Computed values

crystal, system, functional, Bader charge of Mo (ground state) [e], "Bader charge of Mo (with the core hole, counting its charge) [e]"
clean Mo(110), "surface Mo atom (bonded to 10 Mo, and to 2 C of the adsorbate; 0.1 Å above the adsorbate-free surface's top heavy atom; one of 2 alike) beside intact adsorbed benzene, surface coverage 0.89 nm⁻²", r2SCAN on r2SCAN+rVV10 geometries, 0.28, -0.18